Computed values

formula; space group; system; method; result
Sc2GaTe; P63/mmc; (10-10) surface; DFT (LDA); surface energy 0.56 J/m2
YCu2ScTe4; P2/m; -; DFT-HSE06; calculated band gap 0.75 eV